tetragonal Sr₅Ge₂Si (space group I4/mcm), neutral Ge vacancy, supercell size: 32 atoms, reference: pure elements by optB88-vdW (remark: doubtful: it includes the strain energy of another functional's geometry) → defect formation enthalpy ΔHf 1.76 eV
triclinic Ca₃Au₈Sn₃ (space group P1̄), neutral Au vacancy (10-fold site), supercell size: 28 atoms, reference: pure elements by vdW-DF2 (remark: doubtful: it includes the strain energy of another functional's geometry) → defect formation enthalpy ΔHf -0.19 eV
tetragonal MnPd₅Bi (space group P4/mmm), neutral Mn-on-Bi antisite defect, supercell size: 28 atoms, reference: pure elements by PET-OMat-S (machine-learned potential) → defect formation enthalpy ΔHf 1.22 eV
trigonal In₈N₅As₃ (space group P3m1), neutral In vacancy (site 7 of 8), supercell size: 48 atoms, reference: pure elements by PBEsol (remark: doubtful: a reported test of magnetic order or of stability may not show what is said of it) → defect formation enthalpy ΔHf 3.36 eV
tetragonal MgY₂Ga₂ (space group P4/mbm), neutral Mg vacancy, supercell size: 30 atoms, reference: pure elements by PBEsol → defect formation enthalpy ΔHf 2.11 eV
tetragonal TiS₂ (titanium disulfide) (space group I4/m), neutral Ti vacancy, S-rich case, periodic cell with 36 atoms by SevenNet-0+D3(BJ) (machine-learned potential) → defect formation enthalpy ΔHf 1.23 eV
MoPd9Ag2 (space group P4/mmm), neutral O interstitial, 24-atom cell, from the pure elements by PBEsol → defect formation enthalpy ΔHf 0.17 eV
cubic ZrCo₅ (space group F4̄3m), neutral Co vacancy (16-fold site), Co-rich case, periodic cell with 24 atoms by r2SCAN → defect formation enthalpy ΔHf 1.76 eV